Simulation summary

formula	symmetry	functional	remark	result
antiperovskite RhFe₃N	-	r2SCAN+SOC	-	orbital moment of Fe for a-axis magnetisation 0.062 Bohr magnetons; orbital moment of Rh for a-axis magnetisation 0.077 Bohr magnetons; orbital moment of N for a-axis magnetisation 0.003 Bohr magnetons
alpha-NaFeO2-type CeKS₂	-	r2SCAN+rVV10	-	net magnetization 0.10 T
Zn₃Pt₂Ca	P6/mmm	DFT (r2SCAN)	-	minimum Pt–Zn interatomic distance 2.59 Å; minimum Ca–Pt interatomic distance 3.11 Å
Hg3UF6	P-31m	r2SCAN+rVV10	-	spin polarization of the current 0.0 %
Cu₆Br₅Cl	P3m1	r2SCAN+rVV10	-	minimum Cu–Cl interatomic distance 2.31 Å; minimum Cu–Br interatomic distance 2.46 Å
Ga₄Rh₄Ca₃	I4̄3m	DFT (r2SCAN)	-	DOS at EF 0.30 per eV per atom
Sn6TeSe5	C2/m	r2SCAN+rVV10	-	formation enthalpy -0.40 eV per atom
C₁₂H₂₈Cd₃N₃₀O₂	C2	r2SCAN+rVV10 shifted to the HSE06 gap	-	direct absorption onset at α = 1 μm⁻¹ 4.52 eV; calculated absorption edge offset above Eg 0.29 eV; direct absorption onset at α = 10 μm⁻¹ 5.78 eV; absorption coefficient at 589 nm from direct transitions 0.00 per μm; ideal PCE at 0.5 μm absorber thickness (direct transitions only) 0.0 %
CsFeSe₂O₇	R32	r2SCAN+U	-	calculated lowest direct bandgap 2.70 eV
Ca6Ga5Al	Cmmm	DFT (r2SCAN)	metallic, and in good metals electrons carry most of the heat	B/G ratio 1.53; longitudinal sound velocity 4.74 km s⁻¹; transverse sound velocity 2.80 km s⁻¹; mean sound velocity vm 3.10 km s⁻¹; Debye temperature 318 K; minimum lattice thermal conductivity κ_min 0.68 W m⁻¹ K⁻¹
AuMgO₂	Cmmm	DFT (r2SCAN)	-	C11 265 GPa; C12 71.8 GPa; C13 31.1 GPa; C22 341 GPa; C23 135 GPa; C33 297 GPa
LaY4Mg5	P4/mmm	DFT (r2SCAN)	-	C11 51.9 GPa; C12 33.5 GPa; C13 36.5 GPa; C33 51.8 GPa; C44 40.0 GPa; C66 41.7 GPa
MnVP₄O₁₄	P1	r2SCAN+U	-	effective valence band density of states (300 K) 5.5e+20 per cm³; separation of the two highest valence bands in the VBM spin channel 0.80 eV; ΔE to VB top of opposite spin 0.85 eV
K₃MnCO₇P	P2₁/m	r2SCAN+U	-	V/N 14.4 Å^3/atom
La2Ag3	I4/mmm	DFT (r2SCAN)	-	free-carrier plasma frequency 3.67 eV; root-mean-square Fermi velocity 4.06 ×10⁵ m/s; electrical resistivity times electron MFP 16.4 ×10⁻¹⁶ Ω m²; lowest free-carrier plasma energy 3.16 eV; maximum Drude plasma frequency 3.90 eV; figure of merit ρλ along the optimal transport axis 14.6 ×10⁻¹⁶ Ω m²
Fe₂Sc₂Si₂C	C2/m	DFT (r2SCAN)	-	C46 3.4 GPa
Au₂Pd₄Hf	P1	DFT (r2SCAN)	-	formation enthalpy -0.52 eV per atom
TaTiCAs	P6₃mc	DFT (r2SCAN)	metallic, and in good metals electrons carry most of the heat	B/G ratio 1.46; longitudinal sound velocity 6.41 km s⁻¹; transverse sound velocity 3.83 km s⁻¹; mean sound velocity vm 4.24 km s⁻¹; Debye temperature 528 K; minimum lattice thermal conductivity κ_min 1.4 W m⁻¹ K⁻¹
Bi₂Y₄PTe	P2/m	r2SCAN+rVV10	-	unscreened free-electron (Drude) plasma energy 3.38 eV; minimum unscreened plasma energy over polarizations 3.27 eV; lowest bulk plasmon energy 15.43 eV; fraction of incident sunlight absorbed by an opaque specimen 63 %; luminous transmittance T_lum for a 10 nm thin film 43 %; spectral width of the hyperbolic regime 0.00 eV
CoRuAl2	Fm-3m	DFT (r2SCAN)	-	shear modulus G 128 GPa; modulus of elasticity 311 GPa; lateral contraction ratio ν 0.22; density 7.17 g/cm³; bulk modulus 184 GPa; universal elastic anisotropy (AU) 0.04
Al₂PbO₄	Ama2	r2SCAN+SOC	-	SOC-induced valence-band spin splitting 0.00 meV; magnitude of the conduction-band spin splitting 9 meV; spin-splitting coefficient αCB 0.20 eV Å
SnAu₃Sr₂	Imm2	DFT (r2SCAN)	-	reflectance at a wavelength of 450 nm 48 %; reflectance at a wavelength of 550 nm 49 %; reflectance at a wavelength of 633 nm 49 %; reflectance at a wavelength of 650 nm 51 %
Tl8HfMo6O24	C2/m	DFT (r2SCAN)	-	Mo 4d orbital occupancy per atom 3.4; centre of gravity of the occupied Mo 4d states with respect to the top of the valence band -3.99 eV; O 2p orbital occupancy per atom 4.7; centre of gravity of the occupied O 2p states with respect to the top of the valence band -2.33 eV
Zn₆Pd₃La₂	P6̄2m	DFT (r2SCAN)	-	shear modulus G 20.5 GPa; modulus of elasticity 56.8 GPa; lateral contraction ratio ν 0.38; density 7.83 g/cm³; bulk modulus 82.0 GPa; universal elastic anisotropy (AU) 0.04